First-principles data

Task: estimate the PBE result for the (001) surface of CuAl4 (C2/m) (17.8 Å film).
Answer: nearest-neighbor distance averaged over all atoms 2.652 angstrom, extent of the slab's atomic coordinates along the surface normal 16.12 angstrom and shortest nearest-neighbor distance 2.610 angstrom

Task: estimate the PBE result for the (10-10) surface of NbMn (R-3m) (6.0 Å film) (remark: doubtful).
Answer: nearest-neighbor distance averaged over all atoms 2.431 angstrom, extent of the slab's atomic coordinates along the surface normal 5.050 angstrom and shortest nearest-neighbor distance 2.345 angstrom

Q: What does r²SCAN give for the SnPbO<sub>3</sub> (110) surface (Cmcm, orthorhombic) (slab thickness = 12.4 Å)?
A: The nearest-neighbor distance averaged over all atoms is 2.102 angstrom, the extent of the slab's atomic coordinates along the surface normal is 11.27 angstrom and the shortest nearest-neighbor distance is 1.963 angstrom.

Task: estimate the PBEsol result for the (11-20) surface of AlBN2 (P3m1) (8.6 Å film).
Answer: nearest-neighbor distance averaged over all atoms 1.593 angstrom, extent of the slab's atomic coordinates along the surface normal 7.455 angstrom and shortest nearest-neighbor distance 1.441 angstrom

Q: What does r²SCAN give for the ordered Ga<sub>0.75</sub>Al<sub>0.25</sub>As (11-20) surface (P3m1, trigonal) (slab thickness = 6.0 Å)?
A: The nearest-neighbor distance averaged over all atoms is 2.431 angstrom, the extent of the slab's atomic coordinates along the surface normal is 4.425 angstrom and the shortest nearest-neighbor distance is 2.402 angstrom.

Task: estimate the PBE result for the AuPt (10-10) surface (R-3m, rhombohedral) (slab thickness = 5.8 Å).
Answer: nearest-neighbor distance averaged over all atoms 2.740 angstrom, extent of the slab's atomic coordinates along the surface normal 4.676 angstrom and shortest nearest-neighbor distance 2.650 angstrom

Q: What does rev-vdW-DF2 give for an isolated sheet of Bi<sub>2</sub>MnS<sub>2</sub>Te<sub>2</sub> (R3m, rhombohedral) (1 monolayer)?
A: The nearest-neighbor distance averaged over all atoms is 2.816 angstrom, the vertical height h between the lowest and highest atoms is 10.23 angstrom and the lattice parameter along the a axis is 4.104 angstrom.

Q: What does LDA give for the (10-10) surface of wurtzite AlP (P63mc) (13.3 Å film)?
A: The nearest-neighbor distance averaged over all atoms is 2.321 angstrom, the extent of the slab's atomic coordinates along the surface normal is 11.49 angstrom and the shortest nearest-neighbor distance is 2.244 angstrom.

Q: What does PBE give for the ordered In<sub>0.2</sub>Ga<sub>0.8</sub>P<sub>0.6</sub>As<sub>0.4</sub> (11-20) surface (R3m, rhombohedral) (slab thickness = 6.0 Å)?
A: The nearest-neighbor distance averaged over all atoms is 2.417 angstrom, the extent of the slab's atomic coordinates along the surface normal is 4.952 angstrom and the shortest nearest-neighbor distance is 2.349 angstrom.

Task: estimate the PBE result for the (0001) surface of W3Mo (R-3m) (5.5 Å film).
Answer: nearest-neighbor distance averaged over all atoms 2.553 angstrom, extent of the slab's atomic coordinates along the surface normal 3.984 angstrom and shortest nearest-neighbor distance 2.527 angstrom

Task: estimate the PBE result for the L12 Ni<sub>3</sub>Pd (111) surface (slab thickness = 6.3 Å).
Answer: nearest-neighbor distance averaged over all atoms 2.518 angstrom, extent of the slab's atomic coordinates along the surface normal 4.294 angstrom and shortest nearest-neighbor distance 2.496 angstrom

Task: estimate the rev-vdW-DF2 result for an isolated sheet of SnCuO<sub>2</sub> (P4mm, tetragonal) (1 monolayer).
Answer: nearest-neighbor distance averaged over all atoms 2.018 angstrom, vertical height h between the lowest and highest atoms 1.563 angstrom and lattice parameter along the a axis 3.811 angstrom

Task: estimate the PBE result for the GaIn<sub>2</sub>N<sub>3</sub> (100) surface (I-4m2, tetragonal) (slab thickness = 3.4 Å).
Answer: nearest-neighbor distance averaged over all atoms 1.966 angstrom, extent of the slab's atomic coordinates along the surface normal 4.900 angstrom and shortest nearest-neighbor distance 1.860 angstrom

Task: estimate the r²SCAN result for the Co<sub>2</sub>LaGe<sub>2</sub> (100) surface (I4/mmm, tetragonal) (slab thickness = 4.0 Å).
Answer: nearest-neighbor distance averaged over all atoms 2.391 angstrom, extent of the slab's atomic coordinates along the surface normal 2.561 angstrom and shortest nearest-neighbor distance 2.323 angstrom

Q: What does PBEsol give for the NiPtSi<sub>2</sub> (010) surface (Pmn2<sub>1</sub>, orthorhombic) (slab thickness = 10.7 Å)?
A: The nearest-neighbor distance averaged over all atoms is 2.329 angstrom, the extent of the slab's atomic coordinates along the surface normal is 9.567 angstrom and the shortest nearest-neighbor distance is 2.274 angstrom.

Q: What does PBE give for the In<sub>5</sub>NP<sub>2</sub>As<sub>2</sub> (11-20) surface (R3m, rhombohedral) (slab thickness = 4.2 Å)?
A: The nearest-neighbor distance averaged over all atoms is 2.413 angstrom, the extent of the slab's atomic coordinates along the surface normal is 3.003 angstrom and the shortest nearest-neighbor distance is 2.093 angstrom.

Task: estimate the PBEsol result for the AgYTe<sub>2</sub> (100) surface (P-42<sub>1</sub>m, tetragonal) (slab thickness = 6.9 Å).
Answer: nearest-neighbor distance averaged over all atoms 2.799 angstrom, extent of the slab's atomic coordinates along the surface normal 6.801 angstrom and shortest nearest-neighbor distance 2.702 angstrom

Q: What does r²SCAN give for the (110) surface of NbW4 (I4/mmm) (9.0 Å film)?
A: The nearest-neighbor distance averaged over all atoms is 2.681 angstrom, the extent of the slab's atomic coordinates along the surface normal is 6.875 angstrom and the shortest nearest-neighbor distance is 2.656 angstrom.

Task: estimate the PBE result for the B1 HfN (001) surface (slab thickness = 11.3 Å).
Answer: nearest-neighbor distance averaged over all atoms 2.237 angstrom, extent of the slab's atomic coordinates along the surface normal 9.287 angstrom and shortest nearest-neighbor distance 2.180 angstrom

Q: What does PBEsol give for the bcc Fe (110) surface (slab thickness = 7.9 Å)?
A: The nearest-neighbor distance averaged over all atoms is 2.397 angstrom, the extent of the slab's atomic coordinates along the surface normal is 5.882 angstrom and the shortest nearest-neighbor distance is 2.397 angstrom.

Q: What does PBEsol give for an isolated sheet of Sb<sub>3</sub>GaSeS<sub>3</sub>Te<sub>2</sub>?
A: The nearest-neighbor distance averaged over all atoms is 2.649 angstrom, the vertical height h between the lowest and highest atoms is 6.458 angstrom, the lattice parameter along the a axis is 3.919 angstrom, the lattice constant b is 7.058 angstrom, the average distance from Se to its 3 nearest neighbors is 2.702 angstrom and the average distance from S to its 3 nearest neighbors is 2.684 angstrom.

Task: estimate the PBE+D3(BJ) result for an isolated sheet of InBiSe<sub>2</sub>Te (R3m, rhombohedral) (3-layer stack).
Answer: nearest-neighbor distance averaged over all atoms 2.851 angstrom, vertical height h between the lowest and highest atoms 25.99 angstrom and avg. interlayer spacing 9.506 angstrom

Task: estimate the PBEsol result for the NiCoSi<sub>2</sub> (010) surface (Pmc2<sub>1</sub>, orthorhombic) (slab thickness = 17.3 Å).
Answer: nearest-neighbor distance averaged over all atoms 2.242 angstrom, extent of the slab's atomic coordinates along the surface normal 16.29 angstrom and shortest nearest-neighbor distance 2.192 angstrom

Q: What does PBE give for the TmNaO<sub>2</sub> (001) surface (I4<sub>1</sub>/amd, tetragonal) (slab thickness = 5.1 Å)?
A: The nearest-neighbor distance averaged over all atoms is 2.235 angstrom, the extent of the slab's atomic coordinates along the surface normal is 3.051 angstrom and the shortest nearest-neighbor distance is 2.170 angstrom.

Task: estimate the PBEsol result for the GeSiN<sub>2</sub>O (001) surface (P2<sub>1</sub>, monoclinic) (slab thickness = 19.2 Å).
Answer: nearest-neighbor distance averaged over all atoms 1.699 angstrom, extent of the slab's atomic coordinates along the surface normal 17.57 angstrom and shortest nearest-neighbor distance 1.633 angstrom

Q: What does PBEsol give for the AgZr<sub>2</sub> (001) surface (I4/mmm, tetragonal) (slab thickness = 6.0 Å)?
A: The nearest-neighbor distance averaged over all atoms is 2.935 angstrom, the extent of the slab's atomic coordinates along the surface normal is 3.712 angstrom and the shortest nearest-neighbor distance is 2.935 angstrom.

Task: estimate the PBE+D3(BJ) result for an isolated sheet of MoZrTeO<sub>8</sub> (P3m1, trigonal) (1 monolayer).
Answer: nearest-neighbor distance averaged over all atoms 1.809 angstrom, vertical height h between the lowest and highest atoms 7.221 angstrom and lattice parameter along the a axis 5.846 angstrom

Q: What does LDA give for the CaF2-type NiSi<sub>2</sub> (111) surface (slab thickness = 12.4 Å)?
A: The nearest-neighbor distance averaged over all atoms is 2.302 angstrom, the extent of the slab's atomic coordinates along the surface normal is 10.63 angstrom and the shortest nearest-neighbor distance is 2.283 angstrom.

Q: What does PBE+D3(BJ) give for a sheet of CdGeI6 (P312) (2 layers)?
A: The nearest-neighbor distance averaged over all atoms is 2.807 angstrom, the vertical height h between the lowest and highest atoms is 10.18 angstrom and the avg. interlayer spacing is 6.854 angstrom.

Q: What does PBE give for the (001) surface of rock-salt ZrN (Fm-3m) (6.9 Å film)?
A: The nearest-neighbor distance averaged over all atoms is 2.235 angstrom, the extent of the slab's atomic coordinates along the surface normal is 4.756 angstrom and the shortest nearest-neighbor distance is 2.164 angstrom.

Q: What does PBEsol give for the columbite TiO<sub>2</sub> (001) surface (slab thickness = 9.8 Å)?
A: The nearest-neighbor distance averaged over all atoms is 1.827 angstrom, the extent of the slab's atomic coordinates along the surface normal is 8.910 angstrom and the shortest nearest-neighbor distance is 1.806 angstrom.

Task: estimate the rev-vdW-DF2 result for a sheet of Fe2AsCl (P4mm) (1 layer).
Answer: nearest-neighbor distance averaged over all atoms 2.425 angstrom, vertical height h between the lowest and highest atoms 3.467 angstrom and lattice parameter along the a axis 3.416 angstrom